{"compound": "bare Cu(111) slab", "system": "reaction [C4H7O2]* + Ru(EtCp)2 → EtCp* + [C4H7O2]Ru(EtCp)* (Ru(EtCp)2 = bis(ethylcyclopentadienyl)ruthenium) at a full inhibitor layer of butanoic acid (bound by nPrCOOH → C4H7O2* + ½ H2; 6.1 per nm²), 1.48 nm² cell, gas at 10 Pa", "method": "transition-state theory on r2SCAN+rVV10", "remark": "not checked against measurements; a surface atom is drawn up, over an unknown barrier; from a constrained structure, not a true saddle; with estimated vibrations", "log10(ν / s⁻¹) of the reaction out of the adsorbed state at 250 °C": 13.9, "lg(k/s⁻¹) for the reaction starting from the adsorbed state, 250 °C": -57.5}